First-principles data

According to DFT (r2SCAN), Ta4CoSi (Cmme) has a magnetic moment of 0.0 μB per atom.
According to the Boltzmann equation for a metal (r²SCAN, scaled by Ziman's formula, with PBEsol's spin-orbit correction), HgIn2Te2 (P21/m) has a r2SCAN Ziman electron-phonon resistivity at 77 K, SOC-corrected where applicable of 16.91 uOhm cm.
According to r²SCANh, Ba3CaMg5Bi6 (P31m) has a calculated band gap Eg of 1.5 eV.
At the DFT (r2SCAN) level, CoNiPt (Imm2) shows an E_form of -0.1 eV/atom.
At the r²SCAN with independent particles and G0W0's gap, at long wavelengths level, Zr8O15 (P1) shows a Δn(ω→0) in the IPA of 0.110 and an independent-particle refractive index in the long-wavelength limit of 2.25.
According to r²SCAN+rVV10, TlIn3Te5 (R32) has an E_form of -0.4 eV/atom.
At the DFT (PBEsol) level, ScZn2 (P63/mmc) shows a volumetric mass density of 6.02 g/cm^3 and a N(EF) of 0.95 per eV per atom.
At the hybrid DFT (HSE06) level, Cu2SiTe3 (Cmc21) shows a magnetic moment of 0.0 μB per atom.
According to r²SCAN+U, CsNiO2 (I-42d) has a volume per atom of 18 Å³/atom.
According to DFT (r2SCAN), a (001)-oriented PbPt2S3 surface (P41212) has an ionisation energy of 5.4 eV.
According to r²SCAN+rVV10, the (01-12) surface of BiInO3 (R3c) has a surface energy per unit area of 0.9 J/m^2.
At the DFT (r2SCAN) level, 1T-platinum(IV) sulfide shows an ε∞ (r2SCAN) of 18.00.